Calculated properties

r2SCAN ΔSCF on r2SCAN+rVV10 geometries gives a surface Cu atom (bonded to 9 Cu, and to Cl of the adsorbate; 0.1 Å above the adsorbate-free surface's top heavy atom; one of 6 alike) beside reacted GaCl3 (split into ClGa (on Cu) and 2 × Cl (on Cu)) on bare Cu(111) (coverage 1.14 per nm²) (remark: its lab check passed, but had no case like this; other products may be lower) a core-level Cu 2p3/2 binding energy (from the Fermi level, calibrated to one measured line) of 932.56 eV, a core-level Cu 2p3/2 binding-energy shift (relative to the substrate's own line) of -0.24 eV, an initial-state part of the Cu 2p3/2 shift (relative to the substrate's own line) of -0.37 eV and a final-state (screening) part of the Cu 2p3/2 shift (relative to the substrate's own line) of 0.13 eV.